Relaxed structures from a DFT study of W substituting for Si at the coherent interface of C54 TiSi2(001) with O-terminated α-quartz SiO2(0001)

They can include metastable forms and reference structures, such as a clean host or a free molecule. Learned potentials proposed many of the starting structures, and made any amorphous part.

A periodic cell (O36Si52Ti19W), relaxed in r2SCAN with the first 18 atoms held:
108
Lattice="7.1153 4.1324 0 -7.1577 4.1324 0 -1.769 0.4366 24.2586" pbc="T T T"
Si -3.811 5.605 0.044
Si -1.422 1.471 0.061
Si 0.935 5.606 0.055
Si -5.928 4.084 0.247
Si -1.172 4.086 0.249
Si 3.59 4.079 0.243
Si -2.284 0.858 21.632
Si -4.676 4.954 21.62
Si 0.068 4.98 21.626
O -5.15 3.595 22.317
O -0.385 3.609 22.315
O -2.787 7.751 22.315
O -2.396 1.996 22.814
O -4.781 6.104 22.794
O -0.05 6.122 22.802
Ti -5.499 3.092 24.097
Ti -0.74 3.095 24.093
Ti -3.137 7.232 24.092
Ti -0.191 0.638 2.197
Si 2.177 2.028 2.248
Ti -2.593 4.77 2.199
Ti 2.166 4.767 2.192
Si -2.58 2.034 2.254
Si -4.965 3.342 2.276
Si -0.209 3.344 2.279
Si 4.549 3.34 2.279
Si -0.223 6.165 2.258
Si -0.151 2.01 4.396
Si -2.613 3.363 4.374
Si 2.147 3.363 4.373
Ti -4.963 4.758 4.393
Ti -0.199 4.753 4.401
Ti 4.553 4.757 4.395
Si -2.555 6.133 4.394
Si 2.205 6.14 4.385
Si -0.253 7.499 4.369
Si 0.955 1.272 6.525
Ti -1.401 2.655 6.532
Ti 3.364 2.664 6.535
Si 1.018 4.04 6.528
Si -3.745 4.068 6.506
Si 5.767 4.072 6.519
Si -1.434 5.392 6.518
Si 3.308 5.385 6.51
Ti 0.958 6.787 6.52
Ti -3.758 2.657 8.603
Ti -1.377 6.77 8.613
Si -1.375 1.25 8.677
Ti 0.985 2.642 8.699
Si -6.143 4.046 8.659
Si -1.361 4.053 8.687
Si 3.383 4.057 8.675
Si -3.844 5.377 8.683
Si 0.976 5.376 8.657
Si -2.646 1.993 10.708
Si -5.001 3.251 10.684
Si -0.116 6.003 10.74
Si -2.613 7.37 10.692
Si -0.197 3.462 10.83
Ti -2.633 4.675 10.849
Ti -7.368 4.649 10.938
Ti 2.259 4.677 10.948
Si -4.905 6.043 10.856
Si -1.559 2.902 12.691
W 4.708 4.645 12.671
Ti -5.193 4.329 12.828
O 2.627 4.692 12.941
O -2.427 4.419 13.054
O -7.219 4.596 13.104
O -2.549 7.035 13.726
O -5.002 2.893 14.02
O -0.541 2.884 14.054
Si 2.495 5.521 14.348
Si -2.211 5.585 14.266
Si 0.02 1.43 14.448
O -5.537 5.561 14.783
O 4.054 5.42 14.895
O -0.719 5.555 14.855
O 1.626 4.799 15.497
O -3.157 5.028 15.476
O -0.703 0.738 15.705
Si 0.145 5.044 16.115
Si -4.627 5.119 16.11
Si -2.221 0.892 16.246
O -5.133 3.747 16.766
O -0.406 3.688 16.785
O 4.381 3.654 16.87
O 0.15 6.145 17.292
O -4.751 6.211 17.283
O -2.323 2.041 17.357
Si 3.361 3.15 18.024
Si -6.078 3.175 17.962
Si -1.349 3.167 17.994
O -7.078 4.283 18.571
O -2.315 4.314 18.569
O 2.414 4.315 18.586
O -5.157 2.639 19.175
O -0.43 2.6 19.19
O -2.919 6.711 19.245
Si -7.049 5.339 19.807
Si -2.306 5.338 19.826
Si 2.463 5.378 19.814
O -5.542 5.48 20.349
O -3.15 1.38 20.361
O -0.802 5.509 20.359
O -3.171 4.8 21.068
O -7.94 4.857 21.055
O 1.571 4.881 21.055

A periodic cell (O36Si53Ti19), relaxed in r2SCAN with the first 18 atoms held:
108
Lattice="7.1153 4.1324 0 -7.1577 4.1324 0 -1.769 0.4366 24.2586" pbc="T T T"
Si -3.811 5.605 0.044
Si -1.422 1.471 0.061
Si 0.935 5.606 0.055
Si -5.928 4.084 0.247
Si -1.172 4.086 0.249
Si 3.59 4.079 0.243
Si -2.284 0.858 21.632
Si -4.676 4.954 21.62
Si 0.068 4.98 21.626
O -5.15 3.595 22.317
O -0.385 3.609 22.315
O -2.787 7.751 22.315
O -2.396 1.996 22.814
O -4.781 6.104 22.794
O -0.05 6.122 22.802
Ti -5.499 3.092 24.097
Ti -0.74 3.095 24.093
Ti -3.137 7.232 24.092
Ti -0.184 0.656 2.195
Si 2.182 2.049 2.24
Si -2.575 2.053 2.248
Ti -2.585 4.789 2.196
Ti 2.173 4.787 2.186
Si -4.956 3.363 2.27
Si -0.201 3.362 2.278
Si 4.557 3.36 2.275
Si -0.216 6.184 2.251
Si -0.152 2.034 4.389
Si -2.607 3.39 4.368
Si 2.15 3.389 4.356
Ti -4.961 4.782 4.379
Ti -0.204 4.782 4.394
Ti 4.559 4.779 4.386
Si -2.549 6.159 4.389
Si 2.201 6.164 4.37
Si -0.257 7.524 4.367
Si 0.96 1.296 6.505
Ti -1.39 2.694 6.525
Ti 3.361 2.704 6.509
Si -3.736 4.115 6.488
Si 1.02 4.085 6.498
Si 5.776 4.1 6.529
Si -1.431 5.438 6.532
Si 3.324 5.45 6.482
Ti 0.971 6.831 6.505
Ti -3.716 2.706 8.596
Ti 0.982 2.678 8.642
Si 3.365 4.137 8.607
Si -3.82 5.443 8.638
Si 0.978 5.421 8.621
Si -1.38 1.287 8.697
Si -6.145 4.082 8.653
Si -1.352 4.085 8.681
Ti -1.396 6.824 8.676
Si -4.975 3.306 10.665
Si 4.417 3.358 10.656
Si -0.05 6.045 10.723
Si -2.648 1.924 10.762
Si 2.22 1.99 10.761
Si -0.117 3.483 10.814
Ti -2.66 4.701 10.775
Ti 2.212 4.722 10.89
Ti -7.234 4.744 10.97
Si -1.582 2.998 12.51
Ti -4.923 4.47 12.778
Si 4.319 3.957 12.894
O -6.876 4.726 12.968
O 2.723 4.663 12.991
O -2.579 4.401 13.071
O -5.043 2.926 13.866
O -3.129 6.773 13.889
O -0.839 2.713 13.968
Si 2.451 5.601 14.348
Si -0.052 1.348 14.368
Si -2.441 5.414 14.399
O -0.947 5.585 14.914
O -5.688 5.656 14.954
O 3.87 5.602 15.114
O 1.436 4.856 15.361
O -0.864 0.569 15.526
O -3.327 4.793 15.59
Si 0.017 5.033 16.102
Si 4.822 4.976 16.249
Si -4.799 5.057 16.2
O -0.48 3.629 16.718
O 4.269 3.579 16.808
O -5.343 3.662 16.757
O -4.789 6.092 17.424
O 0.024 6.05 17.354
O -2.216 1.876 17.472
Si -1.327 3.108 18.006
Si 3.34 3.089 18.043
Si 0.915 7.225 18.006
O -7.157 4.227 18.627
O -2.31 4.238 18.591
O 2.412 4.267 18.61
O -5.209 2.584 19.171
O -0.344 2.611 19.183
O -2.873 6.681 19.226
Si -7.045 5.33 19.818
Si -2.296 5.299 19.821
Si 2.458 5.345 19.822
O -5.53 5.449 20.336
O -0.791 5.489 20.348
O -3.153 1.374 20.36
O -3.166 4.8 21.075
O -7.932 4.89 21.081
O 1.579 4.865 21.078

A periodic cell (O36Si52Ti19W), relaxed in r2SCAN with the first 18 atoms held:
108
Lattice="7.1153 4.1324 0 -7.1577 4.1324 0 -1.769 0.4366 24.2586" pbc="T T T"
Si -3.811 5.605 0.044
Si -1.422 1.471 0.061
Si 0.935 5.606 0.055
Si -5.928 4.084 0.247
Si -1.172 4.086 0.249
Si 3.59 4.079 0.243
Si -2.284 0.858 21.632
Si -4.676 4.954 21.62
Si 0.068 4.98 21.626
O -5.15 3.595 22.317
O -0.385 3.609 22.315
O -2.787 7.751 22.315
O -2.396 1.996 22.814
O -4.781 6.104 22.794
O -0.05 6.122 22.802
Ti -5.499 3.092 24.097
Ti -0.74 3.095 24.093
Ti -3.137 7.232 24.092
Ti -0.143 0.722 2.195
Si -2.539 2.121 2.245
Si 2.216 2.112 2.229
Ti -2.543 4.854 2.193
Ti 2.214 4.857 2.188
Si -0.179 6.253 2.239
Si -4.913 3.43 2.271
Si -0.159 3.425 2.275
Si 4.601 3.428 2.273
Si 2.211 3.467 4.338
Si -0.095 2.11 4.38
Si -2.548 3.466 4.368
Ti -4.894 4.86 4.373
Ti -0.151 4.861 4.377
Ti 4.618 4.855 4.381
Si -2.478 6.24 4.377
Si 2.254 6.247 4.375
Si -0.198 7.598 4.37
Si 1.052 1.4 6.5
Ti -1.308 2.806 6.525
Ti 3.444 2.825 6.473
Si 1.099 4.207 6.452
Si 5.867 4.226 6.518
Si -3.655 4.251 6.513
Si -1.336 5.558 6.531
Si 3.417 5.584 6.486
Ti 1.064 6.97 6.526
Ti -3.605 2.832 8.622
Ti 1.126 2.829 8.557
Si 3.477 4.246 8.578
Si 1.113 5.526 8.584
Si -3.616 5.638 8.6
Si -1.333 1.42 8.717
Si -1.221 4.173 8.69
Si -6.035 4.258 8.713
Ti -1.235 6.953 8.671
Si 4.363 3.386 10.643
W -5.005 5.726 10.743
Si 0.062 6.046 10.679
Si -4.795 3.193 10.775
Si 0.078 3.377 10.796
Ti 2.251 4.773 10.825
Ti -2.414 4.903 10.815
Si -2.61 1.915 10.876
Ti -7.422 4.611 10.973
Si -1.427 3.026 12.493
Si 3.011 2.809 12.636
Ti -5.396 4.11 12.927
O -2.228 4.459 13.004
O 2.376 4.329 13.058
O -7.321 4.441 13.07
O -3.059 6.753 13.882
O -0.793 2.637 13.98
O 1.893 6.744 13.987
Si -0.182 1.215 14.417
Si 2.377 5.291 14.399
Si -2.365 5.378 14.37
O -5.73 5.375 14.824
O 3.864 5.393 15.004
O -0.934 5.59 15.04
O -3.35 4.66 15.444
O 1.432 4.622 15.533
O -0.88 0.574 15.701
Si -4.795 4.911 16.127
Si -0.008 4.927 16.197
Si 4.732 4.901 16.265
O -0.609 3.538 16.739
O -5.333 3.548 16.758
O 4.226 3.492 16.818
O -4.819 6.006 17.303
O -2.409 1.837 17.466
O 0.041 5.934 17.451
Si -1.446 3.009 18.022
Si -3.883 7.12 18.022
Si 0.932 7.143 18.031
O -2.376 4.163 18.636
O 2.358 4.16 18.627
O -7.14 4.144 18.651
O -5.165 2.524 19.175
O -0.421 2.506 19.156
O -2.932 6.595 19.204
Si -7.05 5.268 19.822
Si -2.309 5.253 19.834
Si 2.462 5.269 19.816
O -5.53 5.434 20.323
O 3.973 5.443 20.333
O -0.798 5.465 20.337
O -3.158 4.789 21.113
O 1.58 4.845 21.087
O -7.923 4.862 21.105

A periodic cell (O36Si52Ti19W), relaxed in r2SCAN with the first 18 atoms held:
108
Lattice="7.1153 4.1324 0 -7.1577 4.1324 0 -1.769 0.4366 24.2586" pbc="T T T"
Si -3.811 5.605 0.044
Si -1.422 1.471 0.061
Si 0.935 5.606 0.055
Si -5.928 4.084 0.247
Si -1.172 4.086 0.249
Si 3.59 4.079 0.243
Si -2.284 0.858 21.632
Si -4.676 4.954 21.62
Si 0.068 4.98 21.626
O -5.15 3.595 22.317
O -0.385 3.609 22.315
O -2.787 7.751 22.315
O -2.396 1.996 22.814
O -4.781 6.104 22.794
O -0.05 6.122 22.802
Ti -5.499 3.092 24.097
Ti -0.74 3.095 24.093
Ti -3.137 7.232 24.092
Ti -0.154 0.708 2.191
Si -2.551 2.098 2.241
Si 2.211 2.099 2.239
Ti -2.559 4.833 2.196
Ti 2.201 4.833 2.186
Si -0.197 6.229 2.231
Si -4.927 3.408 2.269
Si -0.173 3.405 2.273
Si 4.592 3.411 2.272
Si -0.214 7.577 4.335
Si -0.113 2.096 4.379
Si -2.567 3.438 4.379
Si 2.191 3.445 4.352
Ti -4.918 4.828 4.376
Ti -0.169 4.845 4.369
Ti 4.597 4.839 4.38
Si -2.541 6.233 4.372
Si 2.265 6.213 4.364
Si 1.011 1.349 6.499
Ti -1.314 2.783 6.529
Ti 3.39 2.781 6.532
Si -3.68 4.199 6.525
Si 1.054 4.21 6.466
Si 5.855 4.165 6.483
Si 3.389 5.531 6.511
Si -1.365 5.574 6.482
Ti 1.034 6.924 6.457
Ti 1.097 2.812 8.537
Si 1.193 5.571 8.548
Si -6.059 4.107 8.635
Si -1.422 4.369 8.575
Si -1.322 1.243 8.665
Ti -3.537 2.781 8.674
Si 3.482 4.208 8.681
Si -3.814 5.538 8.682
Ti -1.362 6.931 8.658
W -0.735 2.949 10.479
Si -0.188 5.563 10.483
Si -4.945 3.267 10.645
Si 4.488 3.426 10.784
Si 1.823 2.03 10.85
Ti 2.133 4.676 10.881
Ti -2.75 4.863 10.885
Ti -7.303 4.465 10.961
Si -2.808 1.82 11.109
Si 3.156 2.829 12.623
Si -1.389 3.135 12.704
Ti -5.051 4.338 12.81
O -7.06 4.471 13.007
O 2.357 4.304 13.068
O -2.466 4.372 13.205
O -5.003 2.735 13.842
O -3.022 6.804 13.986
O -0.758 2.59 14.113
Si 2.452 5.396 14.329
Si -0.064 1.151 14.406
Si -2.389 5.42 14.505
O -5.655 5.418 14.897
O 3.946 5.394 14.938
O -0.88 5.556 14.992
O 1.512 4.809 15.521
O -7.995 4.564 15.613
O -3.277 4.767 15.68
Si 4.796 4.881 16.201
Si -4.781 4.963 16.225
Si 0.061 4.982 16.188
O 4.217 3.523 16.82
O -5.314 3.578 16.805
O -0.477 3.58 16.76
O -2.288 1.851 17.377
O 0.022 5.991 17.444
O -4.863 6.059 17.396
Si -1.383 3.038 17.99
Si 3.285 3.034 18.044
Si 0.921 7.176 18.054
O -2.349 4.171 18.605
O 2.376 4.214 18.642
O -7.155 4.179 18.659
O -0.416 2.54 19.18
O -5.195 2.558 19.219
O -2.913 6.615 19.209
Si -7.054 5.296 19.832
Si -2.304 5.252 19.814
Si 2.459 5.305 19.839
O -3.14 1.34 20.344
O -5.535 5.45 20.337
O -0.797 5.46 20.339
O -3.164 4.784 21.09
O -7.922 4.871 21.114
O 1.588 4.853 21.109

A periodic cell (O36Si52Ti19W), relaxed in r2SCAN with the first 18 atoms held:
108
Lattice="7.1153 4.1324 0 -7.1577 4.1324 0 -1.769 0.4366 24.2586" pbc="T T T"
Si -3.811 5.605 0.044
Si -1.422 1.471 0.061
Si 0.935 5.606 0.055
Si -5.928 4.084 0.247
Si -1.172 4.086 0.249
Si 3.59 4.079 0.243
Si -2.284 0.858 21.632
Si -4.676 4.954 21.62
Si 0.068 4.98 21.626
O -5.15 3.595 22.317
O -0.385 3.609 22.315
O -2.787 7.751 22.315
O -2.396 1.996 22.814
O -4.781 6.104 22.794
O -0.05 6.122 22.802
Ti -5.499 3.092 24.097
Ti -0.74 3.095 24.093
Ti -3.137 7.232 24.092
Ti -0.19 0.645 2.187
Si -2.579 2.043 2.24
Si 2.179 2.031 2.238
Ti -2.589 4.771 2.189
Ti 2.169 4.774 2.184
Si -0.218 6.176 2.241
Si -4.959 3.348 2.272
Si -0.202 3.344 2.268
Si 4.559 3.347 2.263
Si -0.249 7.509 4.348
Si -0.15 2.021 4.384
Si -2.601 3.37 4.368
Si 2.14 3.372 4.355
Ti -4.954 4.766 4.385
Ti -0.188 4.76 4.371
Ti 4.549 4.77 4.37
Si -2.545 6.14 4.358
Si 2.216 6.148 4.375
Si -1.428 5.386 6.449
Si 0.96 1.297 6.508
Ti -1.401 2.648 6.542
Ti 3.372 2.665 6.473
Si -3.752 4.054 6.512
Si 1.018 4.063 6.522
Si 5.758 4.105 6.48
Si 3.316 5.38 6.523
Ti 0.964 6.812 6.492
Ti -1.43 6.777 8.491
Si 3.31 3.991 8.616
Si -6.069 4.094 8.614
Si -3.808 5.42 8.621
Si 0.921 5.459 8.636
Si -1.316 1.226 8.708
Ti -3.716 2.635 8.654
Ti 0.955 2.681 8.717
Si -1.38 4.079 8.654
W 4.783 3.884 10.63
Si -5.005 3.322 10.673
Si -0.289 6.277 10.73
Si 2.485 2.184 10.82
Si -0.224 3.68 10.798
Ti -2.62 4.813 10.755
Ti 2.081 4.821 10.841
Ti 0.07 0.782 10.965
Si -2.829 2.145 11.074
Si -1.527 3.188 12.618
Si 3.551 3.4 12.615
Ti -4.862 4.436 12.797
O -6.8 4.854 12.956
O 2.38 4.55 13.098
O -2.534 4.515 13.168
O -5.007 2.934 13.924
O -0.797 2.765 14.035
O -3.189 6.839 14.056
Si 0.011 1.398 14.393
Si 2.432 5.581 14.393
Si -2.431 5.495 14.515
O 3.927 5.525 14.987
O -5.644 5.679 15.014
O -0.926 5.664 14.997
O -0.831 0.562 15.486
O 1.479 4.962 15.543
O -3.29 4.804 15.686
Si 4.841 4.968 16.186
Si 0.021 5.095 16.195
Si -4.778 5.066 16.265
O 4.292 3.594 16.814
O -5.345 3.675 16.807
O -0.47 3.669 16.756
O -2.222 1.904 17.39
O -4.777 6.114 17.476
O -0.02 6.09 17.459
Si -1.356 3.117 18
Si 3.362 3.123 18.057
Si 0.908 7.258 18.063
O -2.344 4.244 18.591
O 2.43 4.306 18.611
O -7.164 4.27 18.65
O -5.212 2.618 19.225
O -0.395 2.627 19.201
O -2.854 6.708 19.241
Si -2.298 5.308 19.819
Si -7.054 5.365 19.842
Si 2.461 5.365 19.838
O -0.792 5.482 20.348
O -3.144 1.385 20.362
O -5.536 5.481 20.35
O -3.169 4.805 21.073
O -7.925 4.897 21.106
O 1.583 4.864 21.086

A periodic cell (O36Si52Ti19W), relaxed in r2SCAN with the first 18 atoms held:
108
Lattice="7.1153 4.1324 0 -7.1577 4.1324 0 -1.769 0.4366 24.2586" pbc="T T T"
Si -3.811 5.605 0.044
Si -1.422 1.471 0.061
Si 0.935 5.606 0.055
Si -5.928 4.084 0.247
Si -1.172 4.086 0.249
Si 3.59 4.079 0.243
Si -2.284 0.858 21.632
Si -4.676 4.954 21.62
Si 0.068 4.98 21.626
O -5.15 3.595 22.317
O -0.385 3.609 22.315
O -2.787 7.751 22.315
O -2.396 1.996 22.814
O -4.781 6.104 22.794
O -0.05 6.122 22.802
Ti -5.499 3.092 24.097
Ti -0.74 3.095 24.093
Ti -3.137 7.232 24.092
Ti -0.177 0.665 2.192
Si 2.191 2.058 2.236
Ti -2.58 4.789 2.199
Ti 2.173 4.785 2.184
Si -0.215 6.186 2.238
Si -2.566 2.051 2.258
Si -4.947 3.36 2.257
Si -0.199 3.354 2.273
Si 4.562 3.373 2.281
Si 2.236 6.16 4.343
Si -0.246 7.538 4.345
Si -0.124 2.027 4.406
Si -2.585 3.393 4.385
Si 2.179 3.388 4.36
Ti -4.935 4.781 4.357
Ti -0.192 4.782 4.377
Ti 4.591 4.784 4.419
Si -2.533 6.168 4.39
Ti 1.007 6.841 6.429
Si 1.071 1.325 6.482
Ti -1.388 2.695 6.547
Ti 3.404 2.743 6.538
Si -3.751 4.125 6.524
Si 1.022 4.108 6.488
Si 5.849 4.06 6.549
Si -1.439 5.401 6.505
Si 3.307 5.456 6.515
Ti 0.888 2.742 8.622
W -6.53 4.094 8.627
Si 0.928 5.513 8.596
Ti -3.77 2.708 8.67
Si -1.425 4.1 8.702
Si 3.302 4.152 8.687
Si -4.057 5.375 8.652
Ti -1.61 6.777 8.674
Si -1.521 1.33 8.822
Si -5.134 3.419 10.665
Si -0.117 6.195 10.674
Si 2.003 1.992 10.785
Si -0.212 3.514 10.811
Si 4.412 3.467 10.816
Ti -2.697 4.859 10.802
Si -2.682 1.883 10.933
Ti 2.075 4.774 10.923
Ti -0.215 0.645 11.104
Si -1.586 3.09 12.574
Si 3.128 2.906 12.717
Ti -4.992 4.537 12.823
O 2.392 4.446 13.049
O -2.529 4.464 13.11
O -6.995 4.649 13.063
O -4.968 2.865 13.802
O -0.85 2.699 14.005
O -2.906 6.942 13.973
Si 2.448 5.534 14.327
Si -0.082 1.334 14.442
Si -2.393 5.488 14.444
O 3.924 5.503 14.968
O -5.71 5.634 15.001
O -0.893 5.564 14.964
O 1.501 4.901 15.488
O -0.857 0.563 15.615
O -3.324 4.847 15.595
Si -4.793 5.048 16.233
Si 0.051 5.027 16.166
Si 4.776 4.961 16.215
O -5.321 3.641 16.777
O -0.459 3.613 16.75
O 4.221 3.587 16.825
O -2.305 1.916 17.405
O 0.016 6.042 17.417
O -4.802 6.073 17.466
Si -1.371 3.092 17.993
Si 0.924 7.222 18.029
Si 3.318 3.088 18.068
O -7.151 4.225 18.639
O -2.328 4.246 18.582
O 2.382 4.257 18.642
O -5.199 2.594 19.2
O -0.414 2.581 19.187
O -2.875 6.689 19.24
Si -7.055 5.326 19.827
Si -2.298 5.298 19.816
Si 2.456 5.347 19.838
O -5.541 5.466 20.347
O -0.792 5.479 20.347
O -3.146 1.37 20.358
O -3.168 4.797 21.073
O -7.928 4.877 21.099
O 1.587 4.874 21.103

A periodic cell (O36Si52Ti19W), relaxed in r2SCAN with the first 18 atoms held:
108
Lattice="7.1153 4.1324 0 -7.1577 4.1324 0 -1.769 0.4366 24.2586" pbc="T T T"
Si -3.811 5.605 0.044
Si -1.422 1.471 0.061
Si 0.935 5.606 0.055
Si -5.928 4.084 0.247
Si -1.172 4.086 0.249
Si 3.59 4.079 0.243
Si -2.284 0.858 21.632
Si -4.676 4.954 21.62
Si 0.068 4.98 21.626
O -5.15 3.595 22.317
O -0.385 3.609 22.315
O -2.787 7.751 22.315
O -2.396 1.996 22.814
O -4.781 6.104 22.794
O -0.05 6.122 22.802
Ti -5.499 3.092 24.097
Ti -0.74 3.095 24.093
Ti -3.137 7.232 24.092
Ti -0.164 0.69 2.197
Si -2.556 2.088 2.246
Si 2.203 2.082 2.245
Ti -2.564 4.817 2.196
Ti 2.196 4.818 2.189
Si -0.199 6.211 2.243
Si -4.934 3.397 2.274
Si -0.179 3.39 2.278
Si 4.577 3.387 2.272
Si -0.123 2.069 4.396
Si -2.571 3.42 4.377
Si 2.184 3.425 4.364
Ti -4.924 4.817 4.388
Ti -0.161 4.814 4.389
Ti 4.588 4.814 4.376
Si -2.514 6.198 4.385
Si 2.251 6.199 4.374
Si -0.224 7.556 4.355
Si 1.02 1.36 6.527
Ti 3.411 2.752 6.515
Si -3.692 4.169 6.516
Si 1.072 4.153 6.529
Si 5.843 4.177 6.482
Si -1.381 5.463 6.51
Si 3.371 5.488 6.507
Ti 1.019 6.886 6.484
Ti -1.339 2.76 6.555
Ti -3.622 2.753 8.629
Si -6.117 4.1 8.647
Si -3.761 5.5 8.648
Si 1.066 5.541 8.63
Ti -1.351 6.885 8.584
Si -1.343 1.332 8.682
Ti 1.045 2.731 8.677
Si 3.476 4.142 8.667
Si -1.284 4.187 8.747
Si -5.053 3.197 10.633
W -0.242 6.124 10.728
Si -2.552 1.864 10.834
Si 4.701 3.39 10.818
Ti -2.669 4.702 10.826
Ti 2.244 4.723 10.805
Si -4.98 6.044 10.814
Ti -0.103 0.655 10.908
Si -0.086 3.577 10.857
Si -1.554 3.031 12.541
Si 3.185 2.966 12.591
Ti -5.092 4.327 12.768
O 2.449 4.428 13.036
O -7.019 4.664 12.976
O -2.611 4.319 13.125
O -5.079 2.787 13.872
O -3.062 6.759 13.932
O -0.834 2.672 13.989
Si 2.428 5.456 14.341
Si -0.07 1.296 14.388
Si -2.439 5.354 14.427
O -0.933 5.513 14.918
O -5.679 5.557 14.925
O 3.906 5.471 14.977
O 1.467 4.803 15.475
O -0.855 0.53 15.563
O -3.321 4.752 15.631
Si 0.012 4.983 16.135
Si 4.789 4.921 16.201
Si -4.807 4.998 16.21
O -0.505 3.58 16.73
O 4.232 3.539 16.794
O -5.363 3.612 16.767
O -2.293 1.854 17.408
O -0.016 6.011 17.379
O -4.826 6.058 17.415
Si -1.381 3.049 17.991
Si 3.315 3.049 18.034
Si 0.893 7.179 18.017
O -7.171 4.18 18.649
O -2.341 4.187 18.602
O 2.396 4.221 18.629
O -0.397 2.551 19.166
O -2.881 6.64 19.203
O 1.9 6.679 19.172
Si -7.054 5.297 19.821
Si -2.299 5.267 19.813
Si 2.457 5.314 19.824
O -5.537 5.441 20.334
O -0.793 5.465 20.339
O -3.149 1.356 20.351
O -3.165 4.795 21.082
O -7.927 4.876 21.102
O 1.583 4.858 21.093

A periodic cell (O36Si52Ti19W), relaxed in r2SCAN with the first 18 atoms held:
108
Lattice="7.1153 4.1324 0 -7.1577 4.1324 0 -1.769 0.4366 24.2586" pbc="T T T"
Si -3.811 5.605 0.044
Si -1.422 1.471 0.061
Si 0.935 5.606 0.055
Si -5.928 4.084 0.247
Si -1.172 4.086 0.249
Si 3.59 4.079 0.243
Si -2.284 0.858 21.632
Si -4.676 4.954 21.62
Si 0.068 4.98 21.626
O -5.15 3.595 22.317
O -0.385 3.609 22.315
O -2.787 7.751 22.315
O -2.396 1.996 22.814
O -4.781 6.104 22.794
O -0.05 6.122 22.802
Ti -5.499 3.092 24.097
Ti -0.74 3.095 24.093
Ti -3.137 7.232 24.092
Ti -0.162 0.696 2.191
Si -2.561 2.092 2.237
Si 2.205 2.091 2.24
Ti -2.566 4.832 2.192
Ti 2.196 4.824 2.189
Si -0.199 6.223 2.247
Si -4.936 3.398 2.273
Si -0.175 3.403 2.276
Si 4.581 3.397 2.271
Si -2.584 3.438 4.342
Si -0.115 2.082 4.378
Si 2.179 3.43 4.367
Ti -4.946 4.828 4.378
Ti -0.178 4.829 4.387
Ti 4.587 4.826 4.371
Si -2.539 6.218 4.391
Si 2.231 6.205 4.373
Si -0.236 7.57 4.361
Si 1 1.366 6.526
Ti -1.365 2.77 6.48
Si -3.707 4.18 6.461
Si 1.056 4.161 6.505
Si 5.815 4.202 6.521
Si -1.386 5.528 6.508
Si 3.368 5.476 6.491
Ti 1.002 6.902 6.5
Ti 3.406 2.788 6.554
Ti -3.674 2.772 8.524
Si -1.278 1.44 8.64
Si -1.341 4.179 8.609
Si -3.744 5.468 8.643
Si 0.95 5.496 8.634
Ti -1.384 6.932 8.649
Ti 1.081 2.774 8.657
Si -6.083 4.114 8.686
Si 3.397 4.226 8.737
Si -0.469 3.199 10.644
W -2.643 1.559 10.745
Si -4.822 3.138 10.691
Si -0.191 6.089 10.728
Ti -2.597 4.69 10.814
Si -4.922 5.994 10.753
Ti 2 4.583 10.975
Ti -7.211 4.667 11.008
Si -2.515 7.325 10.966
Si -1.862 2.767 12.697
Si 3.076 2.786 12.764
Ti -4.916 4.358 12.773
O -6.871 4.622 12.993
O 2.284 4.274 13.114
O -2.599 4.304 13.151
O -5.048 2.744 13.83
O -0.788 2.636 13.954
O -2.946 6.811 13.99
Si 2.409 5.42 14.344
Si -0.022 1.266 14.391
Si -2.404 5.363 14.459
O 3.914 5.423 14.929
O -0.896 5.469 14.945
O -5.699 5.604 15.039
O -0.859 0.48 15.519
O -3.32 4.749 15.634
O 1.507 4.83 15.557
Si 4.796 4.892 16.168
Si 0.035 4.972 16.178
Si -4.793 4.993 16.257
O 4.231 3.532 16.801
O -5.35 3.594 16.785
O -0.477 3.563 16.758
O -2.287 1.848 17.361
O -0.027 6.007 17.414
O -4.785 6.021 17.486
Si -1.39 3.033 17.989
Si 0.895 7.174 18.034
Si 3.336 3.049 18.059
O -2.349 4.18 18.594
O 2.403 4.216 18.645
O -7.167 4.183 18.654
O -0.428 2.538 19.183
O -2.846 6.654 19.222
O 1.898 6.679 19.192
Si -7.057 5.294 19.831
Si -2.295 5.259 19.809
Si 2.459 5.313 19.836
O -5.542 5.449 20.342
O -0.787 5.449 20.334
O -3.144 1.359 20.352
O -3.167 4.792 21.077
O -7.924 4.865 21.113
O 1.589 4.858 21.108
